Calculated properties

Fe2YSi2 [I4/mmm]; r²SCAN+rVV10; density: 5.51 g/cm^3; energy relative to competing phases: -31 meV per atom; energy of cohesion: 5.36 eV per atom; total density of states (TDOS) at EF: 0.27 per eV per atom
Ti4GeSi7 [I212121]; DFT-r2SCAN; density: 4.49 g/cm^3; energy relative to competing phases: 45 meV per atom; energy of cohesion: 5.11 eV per atom; total density of states (TDOS) at EF: 0.36 per eV per atom